DFT results

[MACE-MPA-0 (machine-learned potential)] Nb3GeO6 [P6322]: volume = 13.9 Å³/atom
[r2SCAN] TaZrSrBaO6 [I-4m2]: volume = 14.0 Å³/atom
[PBEsol] CaRu2BPb2 [P4/mmm]: volume = 19.3 Å³/atom
[PBEsol] Ni3Pd3Fe2 [Pmmm], biaxially strained by -2% in the (001) plane: volume = 12.2 Å³/atom